crystal, space group, theory, formation energy [eV/atom]
MgLuPdAg, F-43m, GGA-PBEsol, -0.5